Computed values

We ran r²SCAN with HSE06 band edges on Ti on Nb's site in Mg3Nb2O8 [Cmce] and found that its ZPL energy for electron capture by the 0 charge state is 4.35 eV, its Franck-Condon shift d$_{FC}$ for capture of an electron by a center of charge 0 is 1.08 eV, its ⟨ħω⟩ (e⁻ capture, initial q = 0) is 69 meV, its Huang–Rhys factor S (lower bound, electron capture, q = 0) is 15.6, its classical ΔE$_b$ for nonradiative electron capture at charge 0 is 2.48 eV and its peak photon energy emitted if electron capture by the 0 charge state is radiative is 3.27 eV.
When a native calcium interstitial (Ca$_\text{i}$) in CaO$_6$V$_2$ [C2/m, No. 12] is calculated with r²SCAN with HSE06 band edges (remark: further charges may be stable), the zero-phonon transition energy for hole capture by the q = +1 defect is 3.19 eV, the reorganisation energy λ for hole capture by a centre of charge +1 is 0.44 eV, the mean phonon energy of the q → q + 1 hole-capture transition with q = +1 is 84 meV, the lower bound on the HR factor for hole capture at charge +1 is 5.2, the classical nonradiative hole-trapping barrier (defect charge +1 before capture) is 4.32 eV and the vertical emission energy for radiative hole capture by the +1 state is 2.75 eV.